Simulation summary

[r²SCAN] Zr4N (P-3m1), (01-14) surface: E_surf = 1.8 J/m^2
[r²SCAN+rVV10] beta-germanium telluride(100) surface: E_surf = 0.4 J/m^2